Calculated properties

MgSb2O2(PO4)2 [P1], 121Sb Mössbauer spectrum by DFT-r2SCAN => average isomer shift relative to InSb -0.55 mm/s
Sc₂PtZn [P4/mmm] by DFT-r2SCAN (remark: metallic, and in good metals electrons carry most of the heat) => bulk modulus divided by modulus of rigidity 2.16, longitudinal sound velocity 4.65 km/s, transverse sound velocity 2.49 km/s, average sound speed v_avg 2.78 km/s, T_Debye 316 K, glass limit of κ_lat 0.78 W/mK
Sm2MnGa6 [Fm-3m] by DFT-r2SCAN => gallium 4p occupation number per atom 2.1, gallium 4p band centre (filled states only, Fermi level at zero) -3.17 eV
Yb₂RhIrO₆ [C2/m] by DFT-r2SCAN => ω_p 0.62 eV, rms band velocity at the Fermi level 0.44 ×10⁵ m/s, resistivity–mean free path product (ρλ) 72.2 ×10⁻¹⁶ Ω m², ω_p,min 0.36 eV, ω_p,max 0.78 eV, electrical resistivity times electron mean free path (ρ·λ) for transport along the best axis 46.3 ×10⁻¹⁶ Ω m²
Ru4ZnAl5 [P4/mmm], 99Ru Mössbauer spectrum by DFT-r2SCAN => ⟨δ⟩ relative to Ru metal -0.42 mm/s
Y₃AgAl₈ [R3m] by DFT-r2SCAN => ε_2 at 0.5 eV excluding the intraband (Drude) term 121, ε_2 at 0.75 eV excluding the intraband (Drude) term 62, ε_2 at 1 eV excluding the intraband (Drude) term 39, ε_2 at 1.25 eV excluding the intraband (Drude) term 29, ε_2 at 1.5 eV excluding the intraband (Drude) term 28, ε_2 at 2 eV excluding the intraband (Drude) term 32
BaSr₃Ir [P2₁] by r2SCAN+rVV10 => Ba-5d N(E_F) per eV per Ba atom 0.67, Sr-4d N(E_F) per eV per Sr atom 0.50, Ir-5d N(E_F) per eV per Ir atom 0.13
ZnPSeS2 [C2/m] by r2SCAN + SOC => SOC-induced valence-band spin splitting 0.00 meV, valence-band linear Rashba/Dresselhaus spin-splitting coefficient 0.00 eV Å, conduction-band spin splitting Δ_c 0.00 meV, conduction-band spin-splitting constant α 0.00 eV Å
MgNi₂Al₂ [P4/mbm] by DFT-r2SCAN => ε_2 at 0.5 eV excluding the intraband (Drude) term 43, ε_2 at 0.75 eV excluding the intraband (Drude) term 23, ε_2 at 1 eV excluding the intraband (Drude) term 34, ε_2 at 1.25 eV excluding the intraband (Drude) term 30, ε_2 at 1.5 eV excluding the intraband (Drude) term 20, ε_2 at 2 eV excluding the intraband (Drude) term 23
Sn₃SeS₂ [Immm] by r2SCAN+rVV10 => sulfur 3p band centre (filled states only, Fermi level at zero) -3.96 eV
VPd₂Au₂ [I4/mmm] by DFT-r2SCAN => vanadium 3d occupation number per atom 3.7, vanadium 3d band centre (filled states only, Fermi level at zero) -1.75 eV, palladium 4d occupation number per atom 9.3, palladium 4d band centre (filled states only, Fermi level at zero) -3.11 eV, gold 5d occupation number per atom 9.7, gold 5d band centre (filled states only, Fermi level at zero) -4.25 eV
AgBiO₂ [P2₁/m] by r2SCAN+rVV10 => hole effective mass along b 0.94 m_e, effective mass of holes at 3° to the bc-plane normal 1.2 m_e, m_h* (3° from c) 4.2 m_e
Zr₄NiGa [I422] by DFT-r2SCAN => bare Drude plasma energy 2.86 eV, smallest principal value of unscreened ħω_p 2.46 eV, lowest plasmon energy ħω_pl 16.78 eV, plasmonic figure of merit −ε′/ε″ at 633 nm 0.31, percentage of solar radiation absorbed by an opaque slab 36 %, daylight transmittance of a 10 nm film 25 %
BaAgBSe₃ [C2/m] by r2SCAN+rVV10 shifted to the HSE06 gap => static refractive index n(0) 2.50, high-frequency dielectric constant ε_∞ 6.25, real refractive index (589 nm) 2.75, double refraction at long wavelengths 0.273, optical anisotropy Δn (589 nm) 0.531, direct absorption edge (α = 1 μm⁻¹) 1.85 eV
RbBC₄N₄ [I4₁/a] by r2SCAN shifted to the HSE06 gap => direct absorption edge (α = 1 μm⁻¹) 7.94 eV, calculated absorption threshold measured from the band-gap energy 0.06 eV, direct absorption edge (α = 10 μm⁻¹) 8.06 eV, direct-transition absorption coefficient α(589 nm) 0.00 per μm, theoretical maximum power conversion efficiency of a 0.5 μm thick solar cell from direct absorption 0.0 %
WIr₇ [Fm-3m] by DFT-r2SCAN => second-order elastic constant C11 632 GPa, second-order elastic constant C12 249 GPa, second-order elastic constant C44 285 GPa
La₂RuIr₃P₄ [P-4m2] by DFT-r2SCAN => lightness in the CIE L*a*b* color space 72, a* -1, b* 2, C* 2
Ba₃Pd₄In₄ [I-43m] by DFT-r2SCAN => indium 5p occupation number per atom 2.4, indium 5p band centre (filled states only, Fermi level at zero) -1.98 eV
Th₅GeSe₄ [Immm] by r2SCAN+rVV10 => lightness in the CIE L*a*b* color space 69, a* 13, b* 15, C* 19
Ba₂SrYS₄ [P2/m] by r2SCAN+rVV10 => incompressibility 60 GPa
Zr2TiCu [P4/mmm] by DFT-r2SCAN => nearest-neighbour Zr–Cu distance 2.85 Å, nearest-neighbour Zr–Ti distance 3.02 Å
ZrNb [Pmmn] by DFT-r2SCAN => ε_2 at 0.5 eV excluding the intraband (Drude) term 122, ε_2 at 0.75 eV excluding the intraband (Drude) term 82, ε_2 at 1 eV excluding the intraband (Drude) term 51, ε_2 at 1.25 eV excluding the intraband (Drude) term 37, ε_2 at 1.5 eV excluding the intraband (Drude) term 31, ε_2 at 2 eV excluding the intraband (Drude) term 19
Sr4Se3 [R-3m] by r2SCAN+rVV10 => ε_2 at 0.5 eV excluding the intraband (Drude) term 20, ε_2 at 0.75 eV excluding the intraband (Drude) term 6.3, ε_2 at 1 eV excluding the intraband (Drude) term 2.7, ε_2 at 1.25 eV excluding the intraband (Drude) term 2.0, ε_2 at 1.5 eV excluding the intraband (Drude) term 1.7, ε_2 at 2 eV excluding the intraband (Drude) term 2.0
Na₂CeYTe₄ [P2/m] by r2SCAN+rVV10 => main component V_zz of the EFG tensor at Y -0.37 ×10²¹ V/m², EFG asymmetry (Y) 0.94
LaVF₅ [C2/c] by r2SCAN+U shifted to the HSE06 gap => direct absorption edge (α = 1 μm⁻¹) 3.58 eV, calculated absorption threshold measured from the band-gap energy 0.20 eV, direct absorption edge (α = 10 μm⁻¹) 3.91 eV, direct-transition absorption coefficient α(589 nm) 0.00 per μm, theoretical maximum power conversion efficiency of a 0.5 μm thick solar cell from direct absorption 1.1 %
SrY3In4 [P4/mmm] by DFT-r2SCAN => ε′(633 nm) -0.38, imaginary part of the relative permittivity at 633 nm 27
Ba₂MgAl₃Sn₄ [P-4m2] by DFT-r2SCAN => barium 5p occupation number per atom 6.0, barium 5p band centre (filled states only, Fermi level at zero) -14.44 eV, aluminum 3p occupation number per atom 2.2, aluminum 3p band centre (filled states only, Fermi level at zero) -3.83 eV, tin 5s occupation number per atom 1.4, tin 5s band centre (filled states only, Fermi level at zero) -7.62 eV
K2PtAs2 [Cmcm] by r2SCAN+rVV10 => second-order elastic constant C44 18.6 GPa, second-order elastic constant C55 8.9 GPa, second-order elastic constant C66 17.4 GPa
BaLaGa [P4/nmm] by r2SCAN+rVV10 => bulk resistivity times mean free path along the axis where the product is largest 223 ×10⁻¹⁶ Ω m²
BaAu₂InSe₄ [I222] by r2SCAN+rVV10 => second-order elastic constant C44 13.5 GPa, second-order elastic constant C55 14.9 GPa, second-order elastic constant C66 9.8 GPa
C24H26N4O4 [P-1] by r2SCAN+rVV10 => nitrogen 2p occupation number per atom 3.3, centre of gravity of the occupied N 2p states with respect to the top of the valence band -3.96 eV
Tl₃PbU₃Se₈ [R-3m] by r2SCAN+rVV10 => total magnetic moment per atom 0.47 μB per atom